At the binary-encounter-Bethe (BEB) theory on G0W0 levels//ωB97X-D3(BJ) level, gaseous GaFCl (name: chlorofluorogallium) (remark: not checked against measurements) shows a total electron impact ionisation cross-section at 10 eV of 0.0123 Å², a total electron impact ionisation cross-section at 12 eV of 0.145 Å², a total electron impact ionisation cross-section at 15 eV of 0.888 Å², a total electron impact ionisation cross-section at 20 eV of 2.52 Å², a total electron impact ionisation cross-section at 30 eV of 4.71 Å² and a total electron impact ionisation cross-section at 50 eV of 6.69 Å².

According to r2SCAN+rVV10, a single Ta adatom on Al(111) under 1.5% of biaxial compression has a shortest distance to an Al atom at the most stable adsorption site of 2.36 Å, a had at the global-minimum site (zero at the clean surface's outermost atom) of 1.56 Å and an adatom spin moment magnitude (Hirshfeld) at the preferred adsorption site of 0.00 Bohr magnetons.

According to HSE06, interstitial H near the interface of SiO2 on relaxed Si0.25Ge0.75(001) (depth 8.6 Å in Si0.25Ge0.75 from interface 1, 1 Ge + 1 Si neighbours for q = +1, 1 Si for q = -1) (remark: one site in one model; a metastable level; this method missed its lab check) has a trap energy ET − EV for the +1/0 transition, with respect to the Si0.25Ge0.75 valence band of 0.61 eV, an EC − Et (+1/0, Si0.25Ge0.75) of 0.22 eV, a (+1/0) charge transition level above the VBM of amorphous SiO2 of 4.98 eV, a (+1/0) charge transition level below the CBM of amorphous SiO2 of 2.49 eV, a trap energy ET − EV for the 0/-1 transition, with respect to the Si0.25Ge0.75 valence band of 0.04 eV and an EC − Et (0/-1, Si0.25Ge0.75) of 0.79 eV.

At the rev-vdW-DF2 level, the dissociation of adsorbed N2O into N2* and O* on Ru(0001) bearing 1.3 2,3-dimethyl-1,3-butadiene per nm² (1.59 nm² cell, dmbd: 2,3-dimethylbutadiene) (remark: this method missed its lab check on clean surfaces' barriers; the clean surface's value is doubtful; the clean surface's cell may differ in width) shows an ETS(covered) − ETS(clean), both relative to the gas phase of 0.00 eV.

According to PBEsol, the band of the antisymmetric Mo-C stretch of C bonded to Mo and O (mixed with the skeletal bend at C bonded to Mo and O; 2 modes per cell) at the reacting site after the step Mo(CO)6 → Mo(CO)5* + CO* on bare W(110) (1.1 nm² cell) (remark: the product may have lower forms) has a d_avg of the bonds involved in the stretching mode of 2.020 Å.

At the r2SCAN with HSE06 band edges level, Pb on Al's site in rhombohedral LaAlO3 [R-3c] (in the growth that favours it most, with chemical potentials relative to the elements of -1.48 eV for Pb and -7.22 eV for Al) (remark: not checked against measurements) shows a formation energy E_f of the defect with charge +1 for a Fermi level at the top of the valence band of 0.49 eV, a formation energy E_f of the defect with charge 0 for a Fermi level at the top of the valence band of 4.77 eV, a formation energy E_f of the defect with charge -1 for a Fermi level at the top of the valence band of 8.31 eV and a formation energy with the Fermi level at midgap of 3.15 eV.

At the r2SCAN ΔSCF level, the Ti–vacancy complex (TiMo–VS) in 2H-MoS2 (2H polytype, at the measured lattice, charge -2, atom: S with 1 Ti at 2.37 Å and 2 Mo at 2.37 Å, 2.4 Å from the defect) (remark: such values missed their lab check, which had only other elements) shows a S 2p core-level shift (CLS) referenced to the ideal bulk crystal of -1.35 eV, an initial-state contribution to the S 2p core-level shift relative to the perfect crystal of -1.41 eV and a screening contribution to the S 2p binding-energy shift with respect to the pristine crystal of 0.06 eV.

At the HSE06-D3(BJ)//r2SCAN+rVV10 level, the etch step *PH2 + *PH → *P + PH3(g) (PH3 forming from PH2 and a neighbouring PH; once the site has reacted with 3 HBr) on bare (110) surface of GaP (supercell cross-section 1.25 nm²) (remark: not checked against measurements; a better way to the gas may need less; the product's form varies between like surfaces) shows a desorption energy E_des of the volatile product of 1.20 eV.

According to transition-state theory on r2SCAN-D4//PBE0-D3(BJ), the gas-phase reaction Al(Me-amd)3 + H2O → Al(OH)(Me-amd)2 + HMe-amd (Me-amd: N,N'-dimethylacetamidinato) (remark: not checked against measurements; the saddle lies below the separated products; the reactants first form a complex; the barrier from the reactants' complex may be much higher) has a base-10 logarithm of the per-molecule reaction rate in s⁻¹ at 200 °C and p(co-reactant) = 100 Pa of 4.7, a base-10 logarithm of the per-molecule reaction rate in s⁻¹ at 300 °C and p(co-reactant) = 100 Pa of 4.2 and a base-10 logarithm of the per-molecule reaction rate in s⁻¹ at 400 °C and p(co-reactant) = 100 Pa of 3.8.

At the RPBE//r2SCAN+rVV10 level, the etch step CCl4(g) → CCl3 (on 1 Ru) + Cl (on 1 Ru), where the CCl3 is held only through its Cl, with no bond from its C to the surface (CCl4 breaking its C-Cl bond) on bare RuO2(110) surface (1.18 nm^2 surface supercell) (remark: not checked against measurements; its electronic state is in doubt; r2SCAN+rVV10's magnetism here may be an artefact) shows an adsorption energy E_ads prior to reaction, with negative values for exothermic adsorption of 0.25 eV.

According to DD-r2SCAN, the Mg–Zr complex (MgIn–ZrIn) in bixbyite In2O3 [Ia-3, cubic] (most stable configuration of each charge state) (remark: not checked against measurements) has an algebraically smallest eigenvalue of Pij, the elastic dipole tensor, in the 0 charge state (positive if the crystal expands) of -6.2 eV, a second-largest principal component of the elastic dipole tensor for charge state 0 (positive if the defect expands the lattice) of -5.5 eV and a P1 in the 0 charge state (elastic dipole principal values ordered P1 ≥ P2 ≥ P3, positive for dilatation of the crystal) of -5.0 eV.

At the PBE0-D3(BJ)/SMD//B3LYP-D4 level, the Si(NH2)(OH)2-NH2 + 2 HF reaction in water (Si–N cleavage, silicon nitride cluster model) (explicit solvation by 3 extra waters, 1 molar etchant in preassociated form, associative channel) (remark: this method missed its lab check) shows a Gibbs energy change ΔG for forming the prereaction complex from the separated reactants at 25 °C of -16.5 kJ/mol, a Gibbs energy of activation Δ‡G for TS1 measured from the isolated reactants (formation of the Si-F bond, 25 °C) of 3.4 kJ/mol, a G_rel of the 1st intermediate (adduct, T = 25 °C, referenced to separated reactants) of -47.4 kJ/mol, a free energy at 25 °C of the second activated complex (2 hydrogen transfers) relative to the sum of the individual reactant free energies of -43.8 kJ/mol, a ΔG(IM2) relative to isolated reactants (adduct, T = 25 °C) of -81.2 kJ/mol and a Gibbs free energy of TS3 (Si-F bond formation) relative to the separated reactants at 25 °C of -38.5 kJ/mol.

According to rev-vdW-DF2, the reaction Hf(CH3)2Cp2* → Hf(CH3)Cp2* + CH3* on Hf/N-terminated HfN(100) has a TS Hf···C distance (bond cleavage) of 3.04 Å, a ν‡ (magnitude of the imaginary frequency, fixed slab) of 39 cm-1, a transition-state net Bader charge of the adsorbate of -0.80 e and an E_ZPE(TS) − E_ZPE(IS) of -0.06 eV.

At the HSE06 level, the Sc–vacancy complex (ScHf–VO) in HfZrO4 [Pc, monoclinic] (polar orthorhombic phase, Hf and Zr in alternate (001) planes, charge 0, spin 1/2, on the O site with 2 Hf and 1 Zr at a mean 2.11 Å, about C1 symmetry, nucleus: Sc with 6 O at 2.11 to 2.29 Å, part of the defect, 3.91 Å from the atom with the most spin) (remark: not checked against measurements) shows a ⁴⁵Sc quadrupolar coupling constant CQ of -24.9 MHz and a η of 0.59.

At the PBE0-D3(BJ) on r2SCAN+rVV10 geometries level, one N2 molecule in Ta3N5 (amorphous) (lowest-energy solute site in one amorphous cell, centred 2.24 Å from the nearest atom of the solute-free host, minimum solute–host separation r(N–Ta) = 2.20 Å) (remark: not checked against measurements; a learned potential made the glass; bonds of the glass change; for the intact gas, which may also react with the glass) shows an E_sol (vs. free gas, < 0 if bound) of 1.49 eV.

According to r2SCAN, the Al–Si complex (AlSi–SiHf) in hafnon (HfSiO4) (charge -1, atom: Al with 4 O at 1.74 to 1.78 Å, part of the defect) has a net Bader charge on Al in the ground state of 2.47 e.

According to r2SCAN ΔSCF on r2SCAN+rVV10 geometries, an N atom (in C6H17N3Zr; bonded to 2 C and Zr; N-C 1.35 to 1.46 Å, N-Zr 2.10 Å) of the adsorbed product of the step O-Zr(NMe2)3* + H → O-Zr(NMe2)2(NMeCH2)* + H2 (earlier: Zr(NMe2)4 binds at O-H and loses NMe2 as HNMe2) on α-cristobalite SiO2(101) with 4.9 single silanols per nm² (coverage 0.61 per nm²) (remark: its lab check passed, but had no case like this; the product may have lower forms) has a binding energy Eb of the nitrogen 1s level with respect to the vacuum level of the surface without adsorbates (calibrated to one measured line) of 403.42 eV.

According to r2SCAN, the Sc–Si complex (ScHf–SiHf) in monoclinic HfO2 (most stable configuration of each charge state) (remark: the supercell may bias an open shell's anisotropy; not checked against measurements) has a dE_f/dε_∥ ((001) biaxial strain, tension positive, charge state -2, EF = E_VBM) of -67 meV/% and a formation energy change per unit tensile strain under [100] uniaxial stress, q = -2, EF at the valence band maximum of -129 meV/%.

At the r2SCAN+rVV10//rev-vdW-DF2 level, CH3CO* → CH3* + CO* on Rh(111) precovered with 11.9 O atoms/nm² (cell cross-section 1.01 nm^2) (remark: not checked against measurements; the slab's lower magnetic state isn't used) shows a ΔE of reaction with adsorbates at infinite separation of -0.50 eV.

At the r2SCAN+rVV10 level, a C atom (bonded to N and 5 Ta of the surface) of reacted CF2 (split into C (on N and Ta) and 2 × F (on Ta)) on clean, distorted cubic TaN(100) surface (surface coverage 0.65 nm⁻²) (remark: the thin slab distorts; the surface is metastable, as it has a lower form; other products may be lower) shows an adsorbate–substrate bond distance d(C–N) of 1.38 Å, a shortest C(adsorbate)–Ta(surface) bond length of 2.16 Å, a max. C-Ta bond length (adsorbate-substrate) of 2.77 Å and a vertical offset Δz from the highest non-H atom of the pre-adsorption surface of 0.2 Å.

At the HSE06 on r2SCAN geometries level, wurtzite CdSe (P63mc) with I on 2.78% of the Se sites (4.9×10²⁰ cm⁻³) (periodic array of neutral dopants, at the undoped r2SCAN+rVV10 lattice, no spin-orbit coupling) (remark: this method missed its lab check) shows a Fermi level relative to the valence band maximum of 2.634 eV, an upward shift of the absorption onset energy of 1.233 eV, a m*e,opt of 0.314 m₀ and an unscreened plasma energy ħω_p of 1.47 eV.

At the ωB97M-V/SMD//B3LYP-D4 with no outer waters level, the aqueous conversion of [Pd(SO4)2(H2O)2]²⁻ (square planar, singlet, ligand bound by 2 sulfuryl O) to [Pd(SO4)2(H2O)]²⁻ (square planar, singlet, ligand bound by 3 sulfuryl O) (balanced by liquid water; ligand, in any protonation state: sulfate) (remark: not checked against measurements) shows a standard ΔG at 25 °C of -3.2 kJ/mol.

At the RPBE level, diffusion of the pair of substitutional Ti and a vacancy on Al sites in bulk L12 Al3Sc (remark: not checked against measurements; not relaxed in its magnetic state) shows a migration activation energy of 1.01 eV.

At the PBE0-D3(BJ) on r2SCAN+rVV10 geometries level, the reaction Si-H + HBr → Si-Br + H2 of one molecule with one Si-H bond in silicon-rich hydrogenated amorphous silicon nitride (SiN:H) with 13% H (modelled as Si52N56H16) (at one 1.48 Å bond picked for a low transition state, with the attacked Si bonded to 1 H and 3 N, and the leaving H to 1 Si) (remark: the same calculation in r2SCAN+rVV10 missed its lab check on reaction energies; the glass is a bond-switching model) shows a reaction energy (relative to the gas-phase molecule and pristine glass, by-product in the gas phase, negative if exothermic) of -0.75 eV.